{"compound": "CaAg3B", "space_group": "P-6m2", "method": "PBEsol", "remark": "without LO-TO splitting", "highest Γ-point phonon frequency [1/cm]": 358}
{"compound": "TiMoRu2", "space_group": "Cmcm", "method": "PBEsol", "Debye temperature from elastic constants [K]": 420.5}
{"compound": "InGa2BP4", "space_group": "R3m", "system": "+1% equibiaxial strain in (0001)", "method": "LDA", "atomic volume [Å^3/atom]": 19}
{"compound": "BaSr2Te3", "space_group": "P-3m1", "method": "PBEsol+D3(BJ)", "remark": "doubtful: it includes the strain energy of another functional's geometry", "formation energy from the elements [eV/atom]": -1.7}